Calculated properties

ZnMgGe (P4/nmm, tetragonal)
functional: HSE
calculated band gap: 0.00 eV

Pu2SrCs3O9 (Cm, monoclinic)
functional: r2SCAN+U
calculated band gap: 1.16 eV

C10H10Br2O6 (Cc)
functional: HSE
calculated band gap: 3.71 eV

CuNi2 (P-3m1, trigonal)
functional: r²SCAN
calculated band gap: 0.00 eV

NpInK2Cl6 (C2/m, monoclinic)
functional: r2SCAN+U
calculated band gap: 2.67 eV

Pt2La2O7 (Fd-3m, cubic)
functional: GW (G0W0 from r2SCAN)
calculated band gap: 2.38 eV

TlGeVCl6 (P312, trigonal)
functional: HSE
calculated band gap: 1.87 eV

Nb3TiC2As2 (P3m1, trigonal)
functional: r²SCAN
calculated band gap: 0.00 eV